- CsI2Br in Pnma, (001) surface, 14.5 Å film: r2SCAN avg. NN distance r<sub>NN</sub> 3.047 angstrom, film thickness (nucleus to nucleus) 14.68 angstrom, smallest interatomic separation 2.790 angstrom
- V<sub>4</sub>FeGe<sub>3</sub> in I4/mcm: r2SCAN+rVV10 total magnetic moment per atom 0.36 μ_B/atom
- LaZn<sub>5</sub>Ga<sub>2</sub> in Immm, (100) surface plane, film 10.1 angstroms in thickness: HSE12s (remark: doubtful: it includes the strain energy of another functional's geometry) surface formation energy 1.03 J/m²
- HfZrTa2Si2 in I4mm, (100) surface, 5.7 Å film: BEEF-vdW work function Φ 4.18 eV
- Ni<sub>2</sub>B in I4/mcm, substitutional beryllium on the nickel site (BeNi), on 1 of 16 sublattice sites: OFR2 (remark: doubtful: it includes the strain energy of another functional's geometry) substitution energy E<sub>sub</sub> -0.16 eV
- Hf<sub>3</sub>Rh<sub>2</sub>NiGa<sub>2</sub>Al in Cm, neutral nitrogen at an interstitial site (N<sub>i</sub>), simulation box of 27 atoms: r2SCAN density of electronic states g(E) within roughly 0.4 eV on either side of the Fermi level 0.448 states/eV per atom
- Ba<sub>2</sub>WO<sub>3</sub>F<sub>4</sub> in Cc: LDA (remark: doubtful: it includes the strain energy of another functional's geometry) formation energy from the elements -3.70 eV per atom
- Fr<sub>2</sub>BiF<sub>6</sub>, (10-11)-oriented film, film thickness ~8 Å, plane indexed on the ordered lattice, Cl replacing the outermost F atoms: PBEsol (remark: doubtful) work function Φ 6.36 eV